First-principles data

crystal; space group; case; functional; remark; result; lab value
PbGe; F-43m; C incorporated on the Ge sublattice, 1 in every 16 substituted; DFT (PBE); -; substitution energy 2.93 eV; -
Mg8Si3Ge; Pm-3m; -; r2SCAN meta-GGA; -; bulk modulus B 58 GPa; -
HfNb2CN2; P-3m1; -; WC; -; N(E) within ~0.4 eV of E_F 0.366 states/eV per atom; -
C49 ZrSi2; -; (0 0 1) surface plane, d_slab = 9.2 Å; DFT-LDA; doubtful: it includes the strain energy of another functional's geometry; surface energy per unit area 1.83 J m⁻²; -
NiCu; Pm-3m; -; DFT (PBE); doubtful; "N(E) within ~0.2 eV of E_F 1.238 states/eV per atom; spin polarisation near the Fermi level -28.81 %"; -
GaAlPSb; R3m; (11-20) surface, 8.3 Å film; DFT (PBE); -; IP 5.00 eV; -
rock salt TiC; -; (1 1 0) surface plane, d_slab = 4.6 Å; DFT-LDA; doubtful: it includes the strain energy of another functional's geometry; surface energy per unit area 4.20 J m⁻²; TiC (Fm-3m): mean surface energy = 1.19 J/m² (face)
ScAlN2; C2/m; neutral antisite Al on the Sc sublattice, 36-atom supercell under +1% (11-20) biaxial strain ({110} of the parent cubic lattice), pure-element chemical potentials; DFT (PBE); -; energy of formation 1.58 eV; -